Simulation summary

Calculations on the reaction NH3 → NH2* + H* (dissociative adsorption) on bare anatase TiO2(101) (1.16 nm² cell) with r2SCAN+rVV10 yield a saddle-point distance R(H···O) of the bond formed in the reaction of 1.05 Å, a saddle-point distance R(N···Ti) of the bond formed in the reaction of 2.02 Å and a TS bond length of the scissile H-N bond of 1.73 Å.
With r2SCAN+rVV10, we obtain for the reaction O-H* + Si(OEt)4 + H2O → O-Si(OEt)3* + EtOH + H2O (first ligand exchange) on hydroxylated α-cristobalite SiO₂(101) (single silanols, 4.9 OH/nm²) (lateral cell size 1.63 nm²) a H-O distance at the transition state (a bond that the reaction forms, shorter of two) of 1.12 Å, a H-O distance at the transition state (a bond that the reaction forms, longer of two) of 1.24 Å, a saddle-point distance R(Si···O) of the bond formed in the reaction of 1.91 Å, a transition-state O-H bond length, shorter of the two bonds broken of 1.17 Å, a transition-state O-H bond length, longer of the two bonds broken of 1.33 Å and a TS bond length of the scissile Si-O bond of 1.75 Å.
With r2SCAN+rVV10, we obtain for the reaction N-H* + B(OiPr)3 → N-B(OiPr)2* + iPrOH (first ligand exchange) on β-Si₃N₄(0001) functionalized with 6.0 NH₂ and 6.0 NH per square nanometer (lateral cell size 1.50 nm²) a saddle-point distance R(H···O) of the bond formed in the reaction of 1.18 Å, a saddle-point distance R(B···N) of the bond formed in the reaction of 1.57 Å, a TS bond length of the scissile N-H bond of 1.35 Å, a TS bond length of the scissile B-O bond of 1.69 Å and a lower bound on the imaginary frequency of the transition state of 1203 cm-1.